First-principles data

With HSE, we obtain for a threefold-coordinated Ge with two Si and one Ge neighbours and an unpaired dangling bond, near SiO2 on relaxed Si0.5Ge0.5(001) (0.9 Å into the Si0.5Ge0.5 from interface 1) (remark: one site in one model; one charge is only metastable; this method failed its lab check on Si and SiC) an ε(+1/0) − E_VBM, Si0.5Ge0.5 of -0.40 eV, an E_C − E_t (+1/0, Si0.5Ge0.5) of 1.33 eV, a thermodynamic transition level ε(+1/0) relative to the valence band maximum of amorphous SiO2 of 3.87 eV and a trap depth below the conduction band of amorphous SiO2, +1/0 transition of 3.60 eV.

With optB86b-vdW, we obtain for 2L HfS2 with antiparallel AbC-AcB stacking order (at +2% biaxial strain, sites lettered from the bottom, anions in capitals) (remark: not checked against measurements) a VBM relative to the vacuum level above of -6.580 eV and a conduction band edge with respect to the vacuum level above the slab of -5.229 eV.

Calculations on the gas-phase dissociative electron attachment e⁻ + CuCl(CNMe) → Cu(CNMe)⁻ (as loosely held pieces) + Cl (CNMe: methyl isocyanide) with r2SCAN-D4//ωB97X-D3(BJ) (remark: not checked against measurements) yield a reaction threshold energy from thermochemistry at 0 K of 4.71 eV.

Calculations on a free-standing HfO2 slab (parent phase: polar orthorhombic Pca21, orientation: (001), cation layers: 6) (polar axis c, 1×2 cell, with 2 × (OH⁻ added on the positive face and H⁺ added on the negative face), doped with 1 Y for Hf and 1 interstitial H per 52 Å² cell, dopants in the middle layers) with PBEsol on r2SCAN+rVV10 geometries (remark: not checked against measurements; includes a lasting rearrangement of the host) yield a solution energy (taking up bixbyite Y2O3 and H2O and giving off monoclinic HfO2) of -0.036 eV per Y.

Calculations on a Ru atom (in C8H8O2Ru; bonded to 6 C, and to 2 Ru of the surface) of reacted tricarbonyl(1,3-cyclohexadiene)ruthenium (split into C8H8O2Ru (on Ru) and CO (on Ru)) on bare Ru(0001) (coverage 0.99 per nm²) with RPBE ΔSCF on r2SCAN+rVV10 geometries (remark: not checked against measurements; other products may be lower; less sure for a transition metal in a compound) yield a core-level Ru 3d5/2 binding-energy shift (relative to Ru bonded to 7 C in gaseous Ru(chd)(CO)3, after adding the adsorbate-free surface's work function) of -2.25 eV.

Calculations on β-Ga2O3 (C2/m) with H on 1.67% of the O sites (9.5×10²⁰ cm⁻³) (periodic array of neutral dopants, site beside 3 Ga (1 of them tetrahedral), at the undoped r2SCAN lattice, site symmetry m, no spin-orbit coupling) with TASK on r2SCAN geometries (remark: not checked against measurements; another form is close in energy, and other methods may prefer it) yield a band velocity at E_F normalised to the undoped value after correction for band folding by the dopant array of 0.78, an unfolded spectral weight at the Fermi level of 78 %, a H band character at E_F of 0.5 % and a host band weight on the substitution site before doping (at the Fermi surface) of 0.8 %.

With harmonic transition-state theory on rev-vdW-DF2, we obtain for CH2(a) → CH(a) + H(a) on the Si-terminated (110) face of Mo3Si (remark: this method missed its lab check on barriers) a log10 of the forward rate constant in s⁻¹ at 200 °C of 9.0, a log10 of the forward rate constant in s⁻¹ at 300 °C of 9.7, a log10 of the forward rate constant in s⁻¹ at 400 °C of 10.3 and a log10 of the reverse reaction rate per site in s⁻¹ at unit coverages and 300 °C of 11.6.

With HISS, we obtain for an O vacancy holding one H in amorphous In-Ga oxide (In:Ga = 1:2) (remark: a learned potential made the glass; not checked against measurements; leaves out levels buried in the valence band; some of its traps are shallow in r2SCAN, and may ionise in a larger cell) a site-to-site standard deviation of the filled Kohn-Sham defect level, q = -1 of 0.34 eV.

With scalar-relativistic Hartree-Fock, we obtain for an isolated pair of neutral W and Re atoms (lowest electronic state found, relative to the separate atoms) (remark: not checked against measurements) an energy relative to the separated atoms at R = 0.45 Å of 7335.1 eV, an energy relative to the separated atoms at R = 0.5 Å of 5152.4 eV, an energy relative to the separated atoms at R = 0.6 Å of 2600.0 eV, an energy relative to the separated atoms at R = 0.7 Å of 1404.5 eV, an energy relative to the separated atoms at R = 0.8 Å of 794.9 eV and an energy relative to the separated atoms at R = 0.9 Å of 462.4 eV.

With B2GP-PLYP-D3(BJ)//ωB97X-D3(BJ), we obtain for the gas-phase dissociative electron attachment e⁻ + MeC≡CMe → CH3CC⁻ + CH3 (parent molecule: 2-butyne) (remark: not checked against measurements) a reaction threshold energy from thermochemistry at 0 K of 2.65 eV.

With r2SCAN + Landauer transport, we obtain for C at the asymmetric Σ75 52.2° GB with planes (3 -4 0)/(2 -11 10) in face-centred cubic Ir (lowest arrangement found, 3.61 solute atoms per nm²) (remark: this method missed its lab check on pure metals' clean boundaries) a segregation-induced change in GB specific resistance of 0.080 fΩ m², a RA product of 0.667 fΩ m², a mean electron reflectance with the (3 -4 0) grain as the incident side of 57.8 %, a mean electron reflectance with the (2 -11 10) grain as the incident side of 57.1 % and a Landauer conductance per unit cross-sectional area of 0.8614 ×10¹⁵ S/m².

With optB88-vdW//rev-vdW-DF2, we obtain for TiCpNCl adsorbed on N/Ti-terminated TiN(100) (remark: the same calculation in rev-vdW-DF2 missed its lab check) an E_f [Ti(s)/CH4(g)/HCl(g)/NH3(g)/H2(g) references] of 1.36 eV.

With r2SCAN+rVV10, we obtain for a shorted capacitor of wurtzite Al0.67Sc0.33N (0001) between Ru(0001) electrodes (6 cation planes thick, ordered alloy with zigzag chains of the rarer cation, hcp Ru strained to fit the film, abrupt single-domain model, planes counted from the interface that the polarization points away from) (remark: not checked against measurements) a local cation–anion polar displacement normal to the interface at cation plane 1 of 0.51 Å, a local cation–anion polar displacement normal to the interface at cation plane 2 of 0.51 Å, a local cation–anion polar displacement normal to the interface at cation plane 3 of 0.52 Å, a local cation–anion polar displacement normal to the interface at cation plane 4 of 0.52 Å, a local cation–anion polar displacement normal to the interface at cation plane 5 of 0.51 Å and a local cation–anion polar displacement normal to the interface at cation plane 6 of 0.56 Å.

With unimolecular rate theory on ωB97M(2)//PBE0-D3(BJ), we obtain for gaseous Al(Me-amd)(C2H5)2 (10 Pa in 100 Pa of N2, Me-amd: N,N'-dimethylacetamidinate) (remark: the same calculation in ωB97M-V missed its lab check on main-group rates) a log10 of the total unimolecular decomposition rate constant in s⁻¹ at 100 °C, one-step channels of -16.8, a log10 of the total unimolecular decomposition rate constant in s⁻¹ at 200 °C, one-step channels of -10.5, a log10 of the total unimolecular decomposition rate constant in s⁻¹ at 300 °C, one-step channels of -6.3, a log10 of the total unimolecular decomposition rate constant in s⁻¹ at 400 °C, one-step channels of -3.4 and a temperature where the summed rate of all one-step unimolecular decomposition channels equals 0.01 s⁻¹ of 460 °C.

With HSE, we obtain for O_i in a-InGaZnO4 (at a site where it rests at charge 0 as a peroxide ion, with O bonded to Zn at 1.97 Å, Zn at 2.02 Å, In at 2.52 Å, and O bonded to Ga at 1.92 Å, In at 2.23 Å) (remark: a learned potential made the glass; not checked against measurements, and a related check on crystals missed; a single hole may be bound too weakly; one site in one model; a lower form of another sort isn't counted) a (0/1-) charge transition level below the CBM of 0.32 eV, a (1-/2-) charge transition level below the CBM of 1.29 eV, a (0/1-) charge transition level above the VBM of 2.16 eV and a (1-/2-) charge transition level above the VBM of 1.19 eV.

With HSE, we obtain for a P interstitial defect (P_i) in ZrO2 [Pca2_1] (remark: a lower state may be missing; the guest may have taken a host atom's site; the host's gap may be too narrow; this method missed its lab check) a (1+/3-) charge transition level above the VBM of 3.88 eV and a (1+/3-) charge transition level below the CBM of 1.65 eV.